DFT results

HSE06 with spin–orbit coupling gives In4GeS3 (I4/mmm) a undoped Seebeck coefficient (300 K) of -2 μV/K, a undoped Seebeck coefficient (600 K) of -5 μV/K and a undoped Seebeck coefficient (900 K) of -8 μV/K.
r2SCAN+U gives LiFePO4 (Cmcm) a nearest neighbours (P–O) of 1.53 Å, a nearest neighbours (Li–O) of 1.96 Å and a nearest neighbours (Fe–O) of 2.05 Å.
r2SCAN and r2SCAN+rVV10 predicts that Ag4HfTe4 (I-42m) has a largest Pockels coefficient of 0.40 pm/V, a largest n3r of 8.85 pm/V and a largest n3r over the permittivity along the field of 0.99 pm/V.
r2SCAN predicts that K<sub>2</sub>BaCr<sub>2</sub>O<sub>8</sub> (R-3m) has an isochoric specific heat at 298 K of 0.552 J/(g K).
r2SCAN+rVV10 gives Sr<sub>5</sub>Sb<sub>3</sub> (P6<sub>3</sub>/mcm) a mean phonon frequency (Sr) of 98 cm-1 and a mean phonon frequency (Sb) of 94 cm-1.
r2SCAN+rVV10 predicts that Sr3BiN (Pm-3m) has a mean phonon frequency (Sr) of 111 cm-1, a mean phonon frequency (Bi) of 65 cm-1 and a mean phonon frequency (N) of 327 cm-1.
r2SCAN+rVV10 gives Sc<sub>2</sub>Te<sub>3</sub> (scandium(III) telluride) (C2/m) (T/K = 300) a frequency below which heat is carried in 100 nm grains (50%) of 48 cm-1 and a frequency below which heat is carried in 100 nm grains (90%) of 125 cm-1.
r2SCAN+rVV10 gives rhombohedral perovskite caesium germanium bromide a vibrational free energy (50 K) of 12 meV/atom, a vibrational free energy (100 K) of 1 meV/atom, a vibrational free energy (200 K) of -37 meV/atom, a vibrational free energy (298 K) of -86 meV/atom, a vibrational free energy (600 K) of -283 meV/atom and a vibrational free energy (1000 K) of -604 meV/atom.
r2SCAN with spin–orbit coupling predicts that hole transport in Sn<sub>2</sub>WO<sub>5</sub> (P2<sub>1</sub>/c) has a Seebeck coefficient at 300 K (doping 1e+18 per cm³) of 678 μV/K, a Seebeck coefficient at 300 K (doping 1e+19 per cm³) of 480 μV/K, a Seebeck coefficient at 300 K (doping 1e+20 per cm³) of 284 μV/K and a Seebeck coefficient at 300 K (doping 1e+21 per cm³) of 102 μV/K.
r2SCAN+U gives NiAu2F8 (P21/c) (at 300 K) a lattice thermal conductivity (a) of 2.7 W/(m K), a lattice thermal conductivity (b) of 0.95 W/(m K) and a lattice thermal conductivity (c) of 2.1 W/(m K).
r2SCAN gives bilayer ruthenate Ca<sub>3</sub>Ru<sub>2</sub>O<sub>7</sub> (remark: In frozen waves, with the same functional and other k-points, the mode nearest to the one at 399i cm⁻¹ lies at 101, so that frequency is doubtful) a bulk modulus of 166 GPa.
r2SCAN with spin–orbit coupling predicts that Hf<sub>2</sub>ZrNiPd<sub>3</sub>As<sub>4</sub> (Pm) (remark: The undoped crystal's own electrons and holes change the coefficient by 10 μV/K or more up to 10²⁰ per cm³ at 300 K, up to 10²¹ at 600 K and up to 10²¹ at 900 K, and the second set's often at heavier doping and lower temperature too. Those values, of which some even have their sign reversed, hang on the overlap, and on giving electrons and holes the same relaxation time. r2SCAN can close a real gap. HSE06 gives these bands no gap) has a undoped conductivity over relaxation time (best conducting, 300 K) of 26 ×10¹⁸ per Ω m s, a undoped conductivity over relaxation time (best conducting, 600 K) of 29 ×10¹⁸ per Ω m s, a undoped conductivity over relaxation time (best conducting, 900 K) of 33 ×10¹⁸ per Ω m s, a undoped conductivity over relaxation time (second, 300 K) of 20 ×10¹⁸ per Ω m s, a undoped conductivity over relaxation time (second, 600 K) of 23 ×10¹⁸ per Ω m s and a undoped conductivity over relaxation time (second, 900 K) of 25 ×10¹⁸ per Ω m s.
r2SCAN with spin–orbit coupling gives hole transport in YBiO<sub>4</sub> (C2/c) (remark: The undoped crystal's own electrons and holes change the coefficient by 10 μV/K or more up to 10¹⁸ per cm³ at 900 K, and the second set's often at heavier doping and lower temperature too. Those values hang on the gap, and on giving electrons and holes the same relaxation time. r2SCAN usually makes a gap too narrow. HSE06 gives these bands a gap of 2.27 eV) a Seebeck coefficient at 900 K (doping 1e+18 per cm³) of 741 μV/K, a Seebeck coefficient at 900 K (doping 1e+19 per cm³) of 632 μV/K, a Seebeck coefficient at 900 K (doping 1e+20 per cm³) of 436 μV/K and a Seebeck coefficient at 900 K (doping 1e+21 per cm³) of 243 μV/K.
r2SCAN with spin–orbit coupling gives Ag<sub>2</sub>PO<sub>3</sub>F (silver monofluorophosphate) (C2/c) (remark: The undoped crystal's own electrons and holes change the coefficient by 10 μV/K or more up to 10¹⁸ per cm³ at 900 K, and the second set's often at heavier doping and lower temperature too. Those values hang on the gap, and on giving electrons and holes the same relaxation time. r2SCAN usually makes a gap too narrow. HSE06 gives these bands a gap of 2.65 eV; The holes are so heavy that they may hop rather than move in bands, which the calculation assumes) a undoped conductivity over relaxation time (best conducting, 900 K) of 0.0042 ×10¹⁸ per Ω m s, a undoped conductivity over relaxation time (second, 900 K) of 0.0035 ×10¹⁸ per Ω m s and a undoped conductivity over relaxation time (third, 900 K) of 0.0033 ×10¹⁸ per Ω m s.
r2SCAN+rVV10 gives ordered Sr<sub>0.2</sub>Ca<sub>0.8</sub>Se (C2/m) (T/K = 600) a lattice thermal conductivity within one 100 nm grain (a) of 3.1 W/(m K), a lattice thermal conductivity within one 100 nm grain (b) of 3.4 W/(m K) and a lattice thermal conductivity within one 100 nm grain (c) of 3.0 W/(m K).
r2SCAN predicts that SrRhRuO<sub>6</sub> (P312) (T/K = 300) has a median speed (heat carriers along the best direction) of 2.1 km/s and a median lifetime (heat carriers along the best direction) of 6.4 ps.
r2SCAN+rVV10 predicts that Cs<sub>2</sub>Te<sub>2</sub> (Pbam) has a rms displacement at 298 K (Cs, a) of 0.158 Å, a rms displacement at 298 K (Cs, b) of 0.149 Å, a rms displacement at 298 K (Cs, c) of 0.168 Å, a rms displacement at 298 K (Te, a) of 0.160 Å, a rms displacement at 298 K (Te, b) of 0.148 Å and a rms displacement at 298 K (Te, c) of 0.143 Å.
HSE06 with spin–orbit coupling gives conduction electrons in chalcopyrite cadmium tin arsenide a highest power factor over relaxation time (with a coefficient of at least 100 microvolt per K, 900 K) of 3.3 ×10¹⁰ W/(m K² s).
r2SCAN predicts that In2CrTeO8 (Cmmm) (at 300 K) has a frequency below which heat is carried in 100 nm grains (50%) of 113 cm-1 and a frequency below which heat is carried in 100 nm grains (90%) of 250 cm-1.
r2SCAN predicts that ordered In<sub>0.75</sub>Ga<sub>0.25</sub>P (P-43m) (remark: without LO-TO splitting) has a highest zone-center phonon frequency of 335 cm-1.
HSE06 gives K<sub>3</sub>SiF<sub>7</sub> (P4/mbm) an electronic permittivity of 1.90, a refractive index of 1.38, a birefringence of 0.007, a reflectance below the gap of 0.025 and an electronic polarisability of 8.83 Å³ per formula unit.
r2SCAN and HSE06 gives Ba2InOsO6 (Fm-3m) a static dielectric constant of 19.9.
r2SCAN predicts that SrCu(TeO<sub>3</sub>)<sub>2</sub> (C2/c) has a rms displacement along one axis at 298 K (Sr) of 0.110 Å, a rms displacement along one axis at 298 K (Cu) of 0.102 Å, a rms displacement along one axis at 298 K (Te) of 0.101 Å and a rms displacement along one axis at 298 K (O) of 0.124 Å.
r2SCAN gives SrIr<sub>2</sub>P<sub>2</sub> (P3<sub>2</sub>21) (T/K = 600) a lattice thermal conductivity of 3.2 W/(m K), an isotopically pure lattice thermal conductivity of 3.3 W/(m K), a lattice thermal conductivity in 100 nm grains of 2.3 W/(m K), a lattice thermal diffusivity of 1.5 mm²/s, an isochoric heat capacity of 2.16 MJ/(m³ K) and a heat capacity weighted anharmonic linewidth percent of frequency of 1.7.